According to r²SCAN, La2Mo2O9 (space group P1) has an elastic constant C45 of 0.9 GPa, an elastic constant C46 of -1.0 GPa and an elastic constant C56 of -6.6 GPa.

According to r²SCAN, Mg8PtZn2 (space group C2/m) has an elastic constant C44 of 43.1 GPa, an elastic constant C55 of 21.2 GPa, an elastic constant C66 of 27.3 GPa, an elastic constant C15 of -10.9 GPa, an elastic constant C25 of -2.4 GPa and an elastic constant C35 of 9.5 GPa.

According to r2SCAN+rVV10, Ca3As2 (space group R-3c) has an elastic constant C11 of 71.2 GPa, an elastic constant C12 of 35.0 GPa, an elastic constant C13 of 29.2 GPa, an elastic constant C33 of 49.1 GPa, an elastic constant C44 of 20.1 GPa and an elastic constant C14 of -1.1 GPa.

At the r²SCAN level, C15 LuRh2 (space group Fd-3m) shows an elastic constant C11 of 251 GPa, an elastic constant C12 of 143 GPa and an elastic constant C44 of 91.9 GPa.

At the r²SCAN level, VAsP (space group C2/m) shows an elastic constant C11 of 369 GPa, an elastic constant C12 of 59.9 GPa, an elastic constant C13 of 60.3 GPa, an elastic constant C22 of 248 GPa, an elastic constant C23 of 90.8 GPa and an elastic constant C33 of 283 GPa.

According to r2SCAN+rVV10, NaSb (space group P2_1/c) has an elastic constant C46 of 0.7 GPa.

At the r²SCAN level, NaScF4 (space group P3_1) shows an elastic constant C11 of 114 GPa, an elastic constant C12 of 45.4 GPa, an elastic constant C13 of 41.3 GPa, an elastic constant C33 of 107 GPa, an elastic constant C44 of 34.5 GPa and an elastic constant C14 of 2.0 GPa.

According to r²SCAN, YZrNi2 (space group P21/m) has an elastic constant C11 of 145 GPa, an elastic constant C12 of 96.5 GPa, an elastic constant C13 of 84.2 GPa, an elastic constant C22 of 151 GPa, an elastic constant C23 of 82.5 GPa and an elastic constant C33 of 137 GPa.

According to r²SCAN, ScTi2Al3 (space group Imma) has an elastic constant C11 of 158 GPa, an elastic constant C12 of 71.2 GPa, an elastic constant C13 of 74.1 GPa, an elastic constant C22 of 162 GPa, an elastic constant C23 of 72.7 GPa and an elastic constant C33 of 155 GPa.

At the r²SCAN level, Cu2TiSn (space group P4/mmm) shows an elastic constant C11 of 185 GPa, an elastic constant C12 of 101 GPa, an elastic constant C13 of 95.4 GPa, an elastic constant C33 of 165 GPa, an elastic constant C44 of 68.2 GPa and an elastic constant C66 of 85.2 GPa.

At the r²SCAN level, Zr6Au16Al7 (space group Fm-3m) shows an elastic constant C11 of 217 GPa, an elastic constant C12 of 106 GPa and an elastic constant C44 of 62.1 GPa.

According to r²SCAN, Ca3In2Ga (space group P-3m1) has an elastic constant C11 of 83.3 GPa, an elastic constant C12 of 22.9 GPa, an elastic constant C13 of 11.6 GPa, an elastic constant C33 of 95.2 GPa, an elastic constant C44 of 21.2 GPa and an elastic constant C14 of 13.9 GPa.

According to r²SCAN, EuIrAl4Si2 (space group P4/mmm) has an elastic constant C11 of 174 GPa, an elastic constant C12 of 61.8 GPa, an elastic constant C13 of 72.8 GPa, an elastic constant C33 of 160 GPa, an elastic constant C44 of 64.8 GPa and an elastic constant C66 of 50.1 GPa.

At the r2SCAN+U level, ZnVSF5 (space group P-1) shows an elastic constant C44 of 3.4 GPa, an elastic constant C55 of 11.4 GPa, an elastic constant C66 of 26.4 GPa, an elastic constant C14 of -2.9 GPa, an elastic constant C15 of -6.1 GPa and an elastic constant C16 of 5.8 GPa.

According to r²SCAN, Na2BeO2 (space group P2_1/c) has an elastic constant C11 of 99.1 GPa, an elastic constant C12 of 33.2 GPa, an elastic constant C13 of 51.9 GPa, an elastic constant C22 of 115 GPa, an elastic constant C23 of 49.0 GPa and an elastic constant C33 of 86.8 GPa.

At the r²SCAN level, Ba2Pd6AgB (space group R-3m) shows an elastic constant C11 of 123 GPa, an elastic constant C12 of 61.1 GPa, an elastic constant C13 of 64.1 GPa, an elastic constant C33 of 116 GPa, an elastic constant C44 of 32.1 GPa and an elastic constant C14 of -10.4 GPa.

According to r²SCAN, CoNi3 (space group P4/nmm) has an elastic constant C11 of 396 GPa, an elastic constant C12 of 90.8 GPa, an elastic constant C13 of 171 GPa, an elastic constant C33 of 310 GPa, an elastic constant C44 of 150 GPa and an elastic constant C66 of 64.8 GPa.

At the r²SCAN level, LaMoBO6 (space group P2_1) shows an elastic constant C44 of 52.5 GPa, an elastic constant C55 of 30.3 GPa, an elastic constant C66 of 23.3 GPa, an elastic constant C15 of -7.8 GPa, an elastic constant C25 of -6.4 GPa and an elastic constant C35 of 5.0 GPa.

At the r2SCAN+U+rVV10 level, TiOCl (space group Pmmn) shows an elastic constant C11 of 106 GPa, an elastic constant C12 of 34.9 GPa, an elastic constant C13 of 18.7 GPa, an elastic constant C22 of 220 GPa, an elastic constant C23 of 16.3 GPa and an elastic constant C33 of 32.2 GPa.

According to r²SCAN, Y2PdZn3 (space group Pmm2) has an elastic constant C44 of 30.2 GPa, an elastic constant C55 of 30.7 GPa and an elastic constant C66 of 33.9 GPa.

According to r²SCAN, NdNiSn (space group Pnma) has an elastic constant C44 of 48.4 GPa, an elastic constant C55 of 41.2 GPa and an elastic constant C66 of 49.4 GPa.

According to r²SCAN, Eu(BF4)2 (space group C2/m) has an elastic constant C46 of -15.3 GPa.

According to r²SCAN, ordered Rb0.5Na0.5Li3SiO4 (space group C2/m) has an elastic constant C11 of 127 GPa, an elastic constant C12 of 44.7 GPa, an elastic constant C13 of 31.0 GPa, an elastic constant C22 of 147 GPa, an elastic constant C23 of 48.9 GPa and an elastic constant C33 of 126 GPa.

According to r²SCAN, ordered Mg1.5Zn3.5Ag (space group R-3m) has an elastic constant C11 of 144 GPa, an elastic constant C12 of 53.4 GPa, an elastic constant C13 of 43.2 GPa, an elastic constant C33 of 168 GPa, an elastic constant C44 of 39.4 GPa and an elastic constant C14 of 2.8 GPa.

According to r²SCAN, BaSrSi (space group Pnma) has an elastic constant C11 of 35.2 GPa, an elastic constant C12 of 15.9 GPa, an elastic constant C13 of 14.5 GPa, an elastic constant C22 of 44.5 GPa, an elastic constant C23 of 14.5 GPa and an elastic constant C33 of 45.7 GPa.

At the r²SCAN level, Zr3RhPt2ZnAl2 (space group Amm2) shows an elastic constant C11 of 179 GPa, an elastic constant C12 of 144 GPa, an elastic constant C13 of 145 GPa, an elastic constant C22 of 231 GPa, an elastic constant C23 of 121 GPa and an elastic constant C33 of 233 GPa.

At the r²SCAN level, TaRhPd (space group Cmcm) shows an elastic constant C44 of 37.8 GPa, an elastic constant C55 of 131 GPa and an elastic constant C66 of 113 GPa.

At the r²SCAN level, ordered YIn0.75Ga0.25 (space group Pmm2) shows an elastic constant C11 of 101 GPa, an elastic constant C12 of 53.6 GPa, an elastic constant C13 of 35.0 GPa, an elastic constant C22 of 89.5 GPa, an elastic constant C23 of 37.4 GPa and an elastic constant C33 of 133 GPa.

At the r²SCAN level, Ba2Ag3In6 (space group P-62m) shows an elastic constant C11 of 72.7 GPa, an elastic constant C12 of 40.6 GPa, an elastic constant C13 of 31.2 GPa, an elastic constant C33 of 63.2 GPa and an elastic constant C44 of 18.3 GPa.

According to r2SCAN+rVV10, InSb2Se (space group R3m) has an elastic constant C11 of 73.6 GPa, an elastic constant C12 of 41.9 GPa, an elastic constant C13 of 25.3 GPa, an elastic constant C33 of 34.2 GPa, an elastic constant C44 of 10.6 GPa and an elastic constant C14 of 0.8 GPa.

At the r²SCAN level, BiGaO3 (space group Cm) (remark: elastically unstable) shows an elastic constant C44 of 28.1 GPa, an elastic constant C55 of 68.6 GPa, an elastic constant C66 of 23.4 GPa, an elastic constant C15 of 32.3 GPa, an elastic constant C25 of 24.4 GPa and an elastic constant C35 of 27.3 GPa.

At the r²SCAN level, α-SrGeO3 shows an elastic constant C44 of 53.6 GPa, an elastic constant C55 of 54.4 GPa, an elastic constant C66 of 33.3 GPa, an elastic constant C15 of -0.5 GPa, an elastic constant C25 of -2.6 GPa and an elastic constant C35 of 3.6 GPa.